DFT results

Ag2ZnIn2S5 [Cm], V on Zn's site by HSE06 => (+/0) charge transition level above the VBM 0.90 eV, donor ionization energy (+/0) 0.34 eV
(100) GeSeS surface [P21/c], outermost layer SeS, subsurface Ge, from the bulk band edges by r2SCAN+rVV10 => ionization potential (IP) 6.20 eV